r2SCAN run on the hcp Ti(0001) / fcc Ir(111) junction, listed from the bottom up, matched at 13:16 surface cells, strained by up to 1.4%, each crystal's close-packed rows turned from the last one's by 14° (remark: an idealized interface) finished: interlayer spacing (between the lower Ti and the upper Ir) = 2.18 Å, shortest Ti-Ir distance (between the lower Ti and the upper Ir) = 2.39 Å